First-principles data

| formula | system | functional | remark | result |
|---|---|---|---|---|
| surface reaction Si2H6* → SiH3SiH2* + H* over PtSi(011), Si-terminated, axes b < a < c, with a preadsorbed F density of 5.1 per nm² | surface cell area 1.58 nm² | r2SCAN+rVV10//rev-vdW-DF2 | not checked against measurements; it may split as it lands | ΔE_rxn (species adsorbed separately) -0.01 eV |
| ring-opening step cyclo[C(CH)CCCHCH]* → CHC(C)CHCHC* on the Al-terminated Ni2Al3(10-11) surface | - | rev-vdW-DF2 | not checked against measurements | ΔE_rxn (species adsorbed separately) 0.49 eV |
| (2×1) Si0.5Ge0.5(100) with one hydrogen atom chemisorbed on each atom of the surface dimers | etch step (*Ge)(*Si)GeH2 + H(g) → (*Ge)GeH3 + *Si• (H• breaking the Ge-Si back bond, from the Ge side; once the site has reacted with 1 H2), at a site with one Ge that starts bonded to H at 1.53, H at 1.54, Si at 2.39 and Ge at 2.43 Å, whose 2.39 Å bond breaks, 1.22 nm² cell | RPBE//r2SCAN+rVV10 | not checked against measurements; one random arrangement of the alloy | energy of reaction (infinitely separated reactants to product) -0.89 eV |
| H-terminated Ge(111) with one H per top-layer Ge atom | etch step (*Ge)GeI3 → *GeI + GeI2(g) (GeI2 leaving; once the site has reacted with 2 HI), 1.25 nm² surface cell | HSE06-D3(BJ)//r2SCAN+rVV10 with a ωB97M-V cluster correction | r2SCAN+rVV10 missed its lab check on desorption | E_rxn to the isolated products 0.84 eV; ΔE_des of the gaseous product 0.70 eV |
| hydroxylated monoclinic HfO2(-111), with 2.3 terminal OH and 2.3 bridging OH per nm² | reaction O-H* + AsCl3 → O-AsCl2* + HCl (first ligand exchange), 1.31 nm² supercell | RPBE//r2SCAN+rVV10 | not checked against measurements; the reference surface relaxed to a lower form; the surface rearranged as it relaxed | E_rxn (non-interacting reactants to non-interacting products) 0.07 eV; reaction energy ΔE at the best site sampled, with reactants and products at infinite separation 0.13 eV; energy of reaction with all products still adsorbed, relative to the isolated reactants 0.06 eV; volatile by-product desorption energy 0.01 eV |
| reaction CNH2* → NH2* + C* on Sc/Si-terminated ScSi(010) (axes c < a < b) | - | RPBE//rev-vdW-DF2 | not checked against measurements | ΔE_rxn (species adsorbed separately) -0.82 eV |
| reaction Al(dmap)Cl2* → Al(dmap)Cl* + Cl* on Al-terminated NiAl(100) | dmap: 1-dimethylamino-2-propoxide | rev-vdW-DF2 | this method puts whole depositions too far uphill | ΔE_rxn (species adsorbed separately) -0.16 eV |
| Al(CH3)2ClF(a) → Al(CH3)ClF(a) + CH3(a), RuAl(110), Al/Ru termination | - | rev-vdW-DF2 | this method puts whole depositions too far uphill; an adsorbate has partly split | ΔE_rxn (species adsorbed separately) -0.59 eV |
| hydroxylated α-Al2O3(0001) surface (15.3 bridging OH/nm²) | etch step *Al + *OH + HF(g) + H2O(g) → *Al-F + H2O(g) + H2O(g) (HF turning OH into H2O, with H2O as the proton's relay), 1.37 nm² surface cell | rev-vdW-DF2//r2SCAN+rVV10 | not checked against measurements; a surface atom is also pulled from its site | energy of the separated products relative to the separated reactants 1.61 eV; energy of the adsorbed products relative to the separated reactants, before desorption -0.13 eV |
| the reaction SiH3CH3* → SiH2CH3* + H* on Si-terminated C54-TiSi2(111) precovered with 5.9 I per nm² | 1.36 nm² cell | optB88-vdW//rev-vdW-DF2 | not checked against measurements; the surface itself rearranges; the layer has a lower arrangement that the search missed | ΔE_rxn (species adsorbed separately) 0.06 eV |
| reaction CH3OH* → CH3* + OH* on Al/Cu-terminated θ-CuAl2(101) | - | r2SCAN+rVV10//rev-vdW-DF2 | not checked against measurements | ΔE_rxn (species adsorbed separately) -1.65 eV |
| amorphous HfSiO4 | reaction Si-O + CH3OH → Si-OCH3 + H-O of one molecule with one Si-O bond, at one 1.63 Å bond picked as typical, with the attacked Si bonded to 4 O, and the leaving O to 1 Si and 1 Hf at an angle of 137° to the bond | rev-vdW-DF2 on r2SCAN+rVV10 geometries | the same calculation in r2SCAN+rVV10 missed its lab check on reaction energies; a learned potential made the glass; other bonds change too; the search is unsure in glasses with a metal; the attacked bond doesn't fully break | reaction energy ΔE referenced to the isolated molecule and the bare glass, negative if favorable 1.00 eV |
| CF3C(O)CO* dissociation to CC(CF3)O* + O* at the (100) surface of iridium | - | RPBE//rev-vdW-DF2 | not checked against measurements | ΔE_rxn (species adsorbed separately) 0.06 eV |
| anatase TiO2(001) ALD starting surface with 4.7 terminal hydroxyls (OH) per nm² | reaction O-H* + O-Ti(NEt2)3* → (O)2Ti(NEt2)2* + HNEt2 (later ligand exchange; following O-H* + Ti(NEt2)4 → O-Ti(NEt2)3* + HNEt2; the grafted Ti is bonded to one O of the surface), 1.28 nm² surface cell | RPBE//r2SCAN+rVV10 | not checked against measurements; may be largely strain | energy of reaction to the separated products -0.90 eV; reaction energy with products still adsorbed 0.21 eV; energy of desorption of the gaseous product -1.11 eV |
| splitting of surface-bound SiH2F2 into surface-bound SiH2F and one fluorine adatom on the nickel/silicon-terminated (010) face of NiSi (b the shortest axis, c the longest) | - | r2SCAN+rVV10//rev-vdW-DF2 | not checked against measurements; a bond is so stretched that an adsorbate may be little more than its pieces | ΔE_rxn (species adsorbed separately) -0.62 eV |
| Si(111) surface with each topmost Si atom bonded to one H atom | etch step (*Si)3SiH + Br(g) → (*Si)3Si• + HBr(g) (Br• taking H), 1.15 nm² surface cell | HSE06-D3(BJ)//r2SCAN+rVV10 with a ωB97M-V cluster correction | not checked against measurements; without the halogen atom's spin-orbit coupling | E_rxn (non-interacting products minus non-interacting reactants) -0.32 eV |